Computed values

Calculations on wurtzite Al0.75Sc0.25N with Ca on 8.33% of the cation sites and Hf on 8.33% of the cation sites (stress-free, one quasi-random Al28Sc12Hf4Ca4N48 cell) with PBEsol (remark: the same calculation in HSE06 missed its lab check) yield a theoretical band gap (counting any defect levels) of 2.13 eV.